Calculated properties

| compound | system | functional | remark | result |
|---|---|---|---|---|
| hydroxylated monoclinic ZrO2(-111), with 4.5 bridging OH per nm² | reaction [C4H10O3P]H* + HfCl4 → [C4H10O3P]HfCl3* + HCl at a full inhibitor layer of butylphosphonic acid (bound by BuPO3H2 + OH* → PC4H10O3* + H2O; 4.5 per nm²), less one molecule per cell,, 1.33 nm² cell | optB88-vdW//r2SCAN+rVV10 | not checked against measurements; a chelated product may be lower; the reference layer relaxed to a lower form | reaction energy (from the separated reactants to the separated products) -1.00 eV |
| H3PO4-facilitated splitting of the Si–N linkage of Si(NH2)3-NHSi(OH)3 (a molecular model of silicon nitride) by water in aqueous media | explicit solvation by 3 further H2O, 1 mol dm⁻³ etchant, associative mechanism as an alternative to the lowest route found | r2SCAN-D4/SMD//B3LYP-D4 | this method missed its lab check; ωB97M-V's Si-N barriers are far below those from measured etch rates | Gibbs energy barrier at 25 °C (largest rise from the reactants or any minimum reached first) 48.2 kJ/mol |
| amorphous SiO2 with 4.1 Si-CH3 groups/nm² | O atom (in O4Ru; bonded to Ru; one of 2 alike) of reacted RuO4 (turned into CH3O4Ru (with CH3 from the slab, on Si)), coverage 0.69 × 10¹⁴ cm⁻² | PBEsol ΔSCF on r2SCAN+rVV10 geometries | not checked against measurements; one small patch, and a learned potential made the glass; other products may be lower; less sure, as electrons probably drifted into a level that the hole pulls down | core-level O 1s binding-energy shift (relative to O bonded to Ru in gaseous RuO4) -2.37 eV |
| *SiF2I2 → *SiF2I + *I on t-MoSi2(112) (tetragonal phase, Si-terminated) | - | r2SCAN+rVV10//rev-vdW-DF2 | not checked against measurements | reaction energy (each species adsorbed separately) -1.59 eV |
| the reaction TaCl5(g) + 3/2 [AlCl3]2(g) + 7 H2(g) → Al3Ta(s) + 14 HCl(g) | - | r2SCAN+rVV10//rev-vdW-DF2 | this method missed its lab check, putting depositions too far uphill | electronic reaction energy 14.22 eV; reaction free energy with each gas at 1 bar (200 °C) 11.05 eV; reaction free energy with each gas at 1 bar (300 °C) 10.39 eV; reaction free energy with each gas at 1 bar (400 °C) 9.74 eV |
| pristine a-InGaZnO4 after substitution of S for 1.7 O/nm² | reaction O(surface) + 1/2 S2(g) → S(surface) + 1/2 O2(g), lateral cell area of 1.16 nm² | HSE06//r2SCAN+rVV10 | not checked against measurements; one patch of a glass that a learned potential made | mean reaction energy (from zero up to this coverage) 0.24 eV |
| Co(cyclo[C(CHCH3)CHCHCHCH])(EtCp) adsorbed on Co(0001) | - | rev-vdW-DF2 | - | net Bader charge on the adsorbate -1.03 e; work function change on adsorption (one adsorbate per 1.33 nm²) -1.43 eV; highest harmonic wavenumber of the adsorbate 3086 cm-1 |
| one Zr atom on free-standing graphene with a divacancy whose 4 rim atoms each carry one H | - | r2SCAN+rVV10 | not checked against measurements; leaving the opening costs more | barrier to pass through the sheet from where it lands 1.28 eV |
| rhombohedral antimony tritelluride | germanium atom occupying a tellurium lattice site, 6c Wyckoff site, 3 Sb neighbors, mean distance 3.00 Å | DD-RSH-CAM + a hydrogenic model with r2SCAN's band mass | an unsure finite-size correction; spin-orbit coupling matters here, and is left out; this method missed its lab check | transition level above valence band (0/-1) 0.00 eV; transition level below conduction band (0/-1) 0.28 eV; transition level above valence band (-1/-2) 0.00 eV; transition level below conduction band (-1/-2) 0.28 eV |
| an isolated pair of neutral B and C atoms | lowest electronic state found, the interaction energy over the bare nuclei's repulsion | scalar-relativistic r2SCAN | not checked against measurements | screening function (0.05 Å apart) 0.737; screening function (0.07 Å apart) 0.664; screening function (0.1 Å apart) 0.576; screening function (0.125 Å apart) 0.516; screening function (0.15 Å apart) 0.462; screening function (0.2 Å apart) 0.368 |
| S adatom on the mixed Al/Ni-terminated NiAl(110) surface | S at 1.4 at./nm², strongest binding site | r2SCAN+rVV10 on rescaled rev-vdW-DF2 geometries | the same calculation in rev-vdW-DF2 missed its lab check on pure metals | adsorption energy (S taken from gaseous H2S minus H2, negative if exothermic) -1.77 eV |
| reaction SiH3N(CH3)2* → N(CH3)2* + SiH3* on Si/Ti-terminated C54-TiSi2(131) (axes a < b < c) | - | rev-vdW-DF2 | not checked against measurements | reaction energy (each species adsorbed separately) -0.54 eV |
| amorphous In-Zn oxide (In:Zn = 1:5) | Zn atom (bonded to 4 O at 1.94 to 2.04 Å), defect-free, quenched sample 2 | r2SCAN with semicore states | such values missed their lab check; a learned potential made the glass | quadrupole coupling C_Q of ⁶⁷Zn -17.9 MHz |
| Co substituting for Si at the asymmetric 61.9° grain boundary (1 -5 5)/(-7 -1 1) (Σ17) in fluorite CoSi2 | lowest-energy candidate structure, antisites per unit area: 7.93 nm⁻² | RPBE | not checked against measurements; a lower structure may exist | segregation energy from a substitutional site in bulk CoSi2 (negative if bound) (mean per antisite atom) -1.24 eV |
| clean (10-10)-oriented AlN surface | C atom (bonded to 2 C and O) of intact adsorbed acetylacetone (enol), coverage 1.08 × 10¹⁴ cm⁻² | PBEsol ΔSCF on r2SCAN+rVV10 geometries | not checked against measurements; at best metastable, as a reacted form is lower | core-level C 1s binding-energy shift (relative to C bonded to O and 2 C in gaseous Hacac, 1.25, 1.43 and 1.50 Å from its heavy neighbours) -1.83 eV |
| first intermediate in the aqueous cleavage of the Si-F bond of Si(OH)3-F by water (helped by NH4⁺) | 3 further explicit waters, etchant at 1 mol/L, associative path; at this point: adduct | B3LYP-D4/C-PCM | - | Si-F distance (bond to the leaving group) 1.704 Å |
| bond scission of adsorbed SiH2Cl2 that gives SiH2Cl* and Cl* on rhodium (211) | - | optB88-vdW//rev-vdW-DF2 | the same calculation in rev-vdW-DF2 missed its lab check; it probably has a faster way to split; the saddle is mainly another motion than the bond's breaking; further bonds break past the saddle | activation barrier from the adsorbed reactant 0.07 eV; energy of the transition state relative to the gas-phase reactant -0.86 eV |
| oxygen monovacancy in the near-interface region of HfO2/SiO2 on (001) Si0.75Ge0.25 under Si-matched in-plane strain | 0.3 Å into the Si0.75Ge0.25 from interface 1, the upper (001) face of Si0.75Ge0.25 against SiO2, total charge 0, reaction: Si-Si + HF → Si-F + H-Si | HSE | one path at one site in one model; not checked against measurements | forward barrier 1.31 eV; reverse barrier 1.76 eV; reaction energy (final less initial state) -0.45 eV |
| NH2/NH-terminated amorphous Si3N4 (4.3 NH2/nm², 4.3 NH/nm²) | reaction N-H* + SiHCl3 → N-SiHCl2* + HCl, 10 Pa gas pressure, 1.16 nm² cell | transition-state theory on r2SCAN+rVV10 | this method missed its lab check on sticking probabilities; its edge-sharing tetrahedra may be unusually reactive; one patch of a glass that a learned potential made; the slab has a lower form | log10 of the reaction probability per collision (250 °C) -1.8 |
| gaseous RuCl3 | name: ruthenium trichloride | ωB97M-V//ωB97X-D3(BJ) | - | Ru 4d share of the extra electron's orbital in the relaxed anion 84 %; Ru 5s share of the extra electron's orbital in the relaxed anion 11 %; Cl 3p share of the extra electron's orbital in the relaxed anion 5 %; root-mean-square radius of the extra electron's orbital in the relaxed anion 1.2 Å |
| Si(100)-(2×1):H with one H on each dimer atom | etch step (*Si)2SiF2 + HF(g) → (*Si)SiF3 + *SiH (HF breaking the Si-Si back bond; once the site has reacted with 1 HF), lateral cell area of 1.18 nm² | transition-state theory on RPBE//r2SCAN+rVV10 | r2SCAN+rVV10 missed its lab check on barriers | log10 of the rate of crossing the barrier in s⁻¹ (from the gas at 1 Torr, per free site, 25 °C) -21.8; log10 of the rate of crossing the barrier in s⁻¹ (from the gas at 1 Torr, per free site, 250 °C) -11.2; log10 of the rate of crossing the barrier in s⁻¹ (from the gas at 1 Torr, per free site, 600 °C) -5.5 |
| the gas-phase dissociative electron attachment e⁻ + SnCl2 → SnCl⁻ + Cl | - | r2SCAN-D4//ωB97X-D3(BJ) | not checked against measurements | thermochemical threshold energy at 0 K 2.52 eV |
| the reaction Ru(C6H6)* → Ru(cyclo[CCHCHCHCHCH])* + H* on Ru(10-11) | - | harmonic transition-state theory on rev-vdW-DF2 | this method missed its lab check on barriers | log10 of the forward rate constant in s⁻¹ (200 °C) 6.0; log10 of the forward rate constant in s⁻¹ (300 °C) 7.3; log10 of the forward rate constant in s⁻¹ (400 °C) 8.2; log10 of the backward rate constant in s⁻¹ (300 °C, per site at unit coverages) 4.3 |
| amorphous GaZnO_x (Ga/Zn = 1/5) | O atom (of a hydroxyl; neighbours Zn at 1.93 Å (which has 4 O), Zn at 2.06 Å (4 O); H at 0.988 Å; 0.99 Å from the defect) at interstitial H (charge -1; as a hydroxyl; nearest metals Zn at 2.4 Å, Zn at 2.4 Å, Zn at 2.6 Å, Zn at 2.6 Å and Zn at 3.3 Å) | LAK on r2SCAN geometries | such values missed their lab check; a learned potential made the glass; it may ionize in a larger cell; metals trap two of the electrons, and in HSE06 such forms are almost never as stable as charge +1; includes a lasting rearrangement of the glass | quadrupole coupling C_Q of ¹⁷O -4.82 MHz; field-gradient asymmetry η 0.52 |